Crystal  Space group  Functional  Result
Cs$_{4}$HgAs$_{2}$  R$\bar{3}$m  r2SCAN+rVV10  valence-band hole effective mass within the ab plane 1.5 m_e; m*$_{h}$,∥c 1.2 m_e
Fe$_{2}$Co$_{3}$Si  Cmmm  r2SCAN with spin–orbit coupling  net spin magnetization 1.86 T